Computed values

ZrAl (space group Cmcm, No. 63), O at a vacancy of Al near Al on Zr's site by RPBE (remark: not checked against measurements; may not be converged with the cell's size; may depend on the cell's size) → formation energy relative to that of interstitial O next to a vacancy of Zr -0.63 eV